Computed values

HSE06 hybrid DFT run on Ag2CdSSe3Sn (Cm, no. 8) finished: computed band gap = 0.81 eV
HSE06 hybrid DFT run on CaGe4O9 (P321) finished: computed band gap = 5.13 eV
an optimally tuned hybrid with spin-orbit coupling run on Ca2HfO4 (P42/ncm, no. 138) finished: computed band gap = 6.34 eV
HSE06 hybrid DFT run on SScTe (Cmcm, no. 63) finished: computed band gap = 0.00 eV
HSE06 hybrid DFT run on B2PbSe4 (Pmna, no. 53) finished: computed band gap = 0.56 eV
HSE06 hybrid DFT run on Ca3Hf2O7 (Cmc21, no. 36) finished: computed band gap = 6.16 eV
r2SCAN meta-GGA run on MoN4Zn3 (Pmn21, no. 31) finished: computed band gap = 2.46 eV
G0W0 with spin-orbit coupling run on Al3N5Sr3 (P-1, no. 2) finished: computed band gap = 3.74 eV
HSE06 hybrid DFT run on Ir3Si5 (P21/c, no. 14) finished: computed band gap = 1.50 eV; vs observed: band gap = 1.2 eV (monoclinic, 300 K, indirect)
HSE06 hybrid DFT run on O2SeY2 (P-3m1, no. 164) finished: computed band gap = 3.14 eV
HSE06 hybrid DFT run on IrMg3O6 (R-3, no. 148) finished: computed band gap = 1.94 eV
HSE06 hybrid DFT run on Cu2C6N5H4Br (Cc, no. 9) finished: computed band gap = 2.41 eV